With r2SCAN+rVV10//rev-vdW-DF2, we obtain for atomic H on the (110) facet of NiAl terminated by both Al and Ni, precovered with 4.9 Al(CH3) per square nanometre (cell cross-section 1.64 nm^2) (remark: the same calculation in rev-vdW-DF2 missed its lab check on clean surfaces; the clean surface's cell may differ in width) a ΔE_ads relative to the clean surface (positive = weaker adsorption) of 0.13 eV.
With PBEsol ΔSCF on r2SCAN geometries, we obtain for a defect pair of a sulfur dopant on a carbon site and a boron dopant on a carbon site in 4H-silicon carbide (P63mc) (4H polytype, charge -1, on the C site with 4 Si at 1.88 to 1.90 Å and the C site with 4 Si at 1.89 Å, atom: B with 4 Si at 1.87 to 1.92 Å, part of the defect) (remark: such values missed their lab check, which had only other elements) a B 1s BE shift referenced to the boron-on-silicon defect with charge -1 of -3.35 eV.
Calculations on a defect pair of a hafnium dopant on a silicon site and a germanium dopant on a silicon site in beta-silicon nitride (μ_tot(q = -1) = 1 μB, μ_tot(q = -2) = 0 μB, q = -2 in a metastable atomic configuration) with HISS (remark: one charge is never the lowest (negative U); such values missed their lab check) yield a reorganization energy in charge state -1, from the optimized geometry of charge state -2 of 1.72 eV, a Huang-Rhys parameter for charge state -1, from the relaxed geometry of charge state -2 of 33, an effective phonon energy at charge -1, -1/-2 configuration coordinate of 48 meV, a reorganization energy in charge state -2, from the optimized geometry of charge state -1 of 1.31 eV, a Huang-Rhys parameter for charge state -2, from the relaxed geometry of charge state -1 of 23 and an effective phonon energy at charge -2, -1/-2 configuration coordinate of 52 meV.
Calculations on an O atom (bonded to 2 Ga and 1 Zn at 1.81 to 1.99 Å) in amorphous GaZnO_x (Ga/Zn = 2/1) (pristine structure from quench run 4) with LAK on r2SCAN geometries (remark: such values missed their lab check; a learned potential made the glass) yield a ¹⁷O quadrupole coupling constant (C_Q) of 4.69 MHz.
Calculations on the reaction H2O* → OH* + H* on Rh(211) precovered with 1.7 (MeCp) per nm² (1.78 nm² cell) with r2SCAN+rVV10//rev-vdW-DF2 (remark: the same calculation in rev-vdW-DF2 missed its lab check on clean surfaces' barriers; the layer rearranges into a lower form than its reference; the layer has a lower arrangement that the search missed; counts from the reactant's rearranged layer; the slab's lower magnetic state isn't used) yield an activation barrier relative to the adsorbed reactant of 0.64 eV.
Calculations on a C atom (in C5H14OSbSiTe; bonded to 3 H and C) of the adsorbed product of the step O-Sb(OEt)2* + Te(SiMe3)2 → O-Sb(OEt)(Te(SiMe3))* + SiMe3(OEt) (earlier: Sb(OEt)3 binds at O-H and loses OEt as EtOH) on (101)-oriented α-cristobalite SiO2 with a single-silanol surface concentration of 4.9 × 10¹⁴ cm⁻² (θ = 0.61 nm⁻²) with r2SCAN ΔSCF on r2SCAN+rVV10 geometries (remark: not checked against measurements; the product may have lower forms; less sure, as electrons probably drifted into a level that the hole pulls down) yield a core-level C 1s binding-energy shift (relative to C bonded to 3 H and C in gaseous Sb(OEt)3) of -0.16 eV and a final-state (screening) part of the C 1s shift (relative to C bonded to 3 H and C in gaseous Sb(OEt)3) of -0.70 eV.
With r2SCAN molecular dynamics, we obtain for the recoil ejection of MgCl from the surface of initially bare MgO(100), with O replaced by 2 Cl at 5.7 per nm² (kick along the outward normal to the group MgCl as a whole with ligands that it shared with its neighbours, which has 5 Mg-Cl and 1 Cl-Mg bonds to the surface and whose Mg lies 1.42 Å below the highest atom, 1.41 nm² cell at 0 K, one trajectory after a recoil of 7.92 eV, the departing fragment being the kicked atoms with any ligands that hung on them, less any that have broken away) a spin moment integrated in the departing fragment's atomic spheres at 10.16 fs of 0.00 μB, a spin moment integrated in the departing fragment's atomic spheres at 21.25 fs of 0.00 μB, a spin moment integrated in the departing fragment's atomic spheres at 32.84 fs of 0.00 μB, a spin moment integrated in the departing fragment's atomic spheres at 43.04 fs of 0.00 μB, a spin moment integrated in the departing fragment's atomic spheres at 56.55 fs of 0.00 μB and a spin moment integrated in the departing fragment's atomic spheres at 70.92 fs of 0.00 μB.
With HSE06 on r2SCAN geometries, we obtain for an O atom (bonded to 3 In and 1 Zn; 3.71 Å from the defect) at an O vacancy holding two H (charge 0; as two H on metals; the missing O was bonded to 3 In and 1 Zn; nearest metals In at 2.0 Å, Zn at 2.1 Å, In at 2.2 Å, In at 2.3 Å and Zn at 3.6 Å) in a-InGaZnO (In:Ga:Zn = 2:1:2) (remark: such values missed their lab check; a learned potential made the glass) a ¹⁷O quadrupole coupling constant (C_Q) of 2.22 MHz.